Calculated properties

Compound & Symmetry & Method & Result \\
\hline
TlCa2N & Cmcm & r2SCAN & L* value 70; colour parameter a* 7; colour coordinate b* 6; CIELAB chroma C* 9 \\
Au$_{3}$C$_{3}$Ta$_{4}$V$_{2}$ & C2/c, No. 15 & r2SCAN & occupation n_2p per C atom 3.3; occupied C 2p band center relative to the Fermi level -4.92 eV \\